Simulation summary

wurtzite lithium bromide
functional: r²SCAN+rVV10, without spin-orbit coupling, averaged at 300 K, over all directions
mean hole effective mass m$_h$*: 1.95 m₀